Calculated properties

When monoclinic sodium ruthenium tantalum oxide (Na2RuTaO6) (P2_1/c) is calculated with r2SCAN, the maximum local magnetic moment is 1.35 μB, the magnetisation μ0M is 0.00 T and the ferromagnetic stabilization energy relative to the lowest competing magnetic order is -174 meV per magnetic atom.
We ran r2SCAN+rVV10 on triclinic BeSi2Sb2 (P1) and found that its E_form is 0.1 eV per atom.
When hexagonal Ti3S4F (P6_3/mmc) is calculated with r2SCAN+rVV10 (remark: the magnetic order is undecided), the net magnetization is 0.0 μB per atom.
When AgFe5O8 (P4332) is calculated with r2SCAN+U, the mean atomic volume is 11 A^3/atom.
We ran r2SCAN+U on monoclinic SrCoO(AsO4) (C2/c) and found that its E_form is -2.0 eV per atom.
We ran r2SCAN on tetragonal calcium copper oxide (CaCu2O2) (I4_1/amd) and found that its mean atomic volume is 13 A^3/atom.
Experiment gives Sb2O5 (phase not stated) a band gap of 3.0 eV (anodic passive film on the metal). We ran r2SCANh on monoclinic Sb2O5 (C2/c) and found that its calculated electronic band gap is 2.3 eV.
We ran r2SCAN on triclinic K8SrCdW4ReO20(AsO4) (P1) and found that its calculated lowest direct bandgap is 2.72 eV.
When tetragonal tantalum molybdenum oxide (TaMoO4) (I4_1md) is calculated with HSE06, the average altermagnetic spin splitting (HSE06) is 0.107 eV.
We ran HSE06 on cubic iron iridium oxide (Fe3IrO6) (Ia-3) and found that its calculated electronic band gap is 1.9 eV.
We ran r2SCAN on the (100) facet of cubic lanthanum bismuth bromide (La7Bi2Br6) (Fm-3m) and found that its surface energy σ is 0.3 J/m2.
When rhombohedral zirconium nitride (Zr3N2) (R-3c) is calculated with r2SCAN, the bulk modulus K is 206 GPa.
When cubic TaW2 intermetallic (Fd-3m) is calculated with r2SCAN, the shear modulus of elasticity is 95 GPa and the Young's modulus of elasticity is 255 GPa.
We ran r2SCAN+rVV10 on Bi2SiSe5 (P21/c) and found that its mean atomic volume is 29 A^3/atom.
We ran r2SCAN on Ba2Al2Se5 (P21/c) and found that its mean atomic volume is 30 A^3/atom.
We ran r2SCAN+U on monoclinic BiMnTeO6 (P2_1/c) and found that its maximum local magnetic moment is 3.32 μB, its magnetisation μ0M is 0.00 T and its ferromagnetic stabilization energy relative to the lowest competing magnetic order is -1 meV per magnetic atom.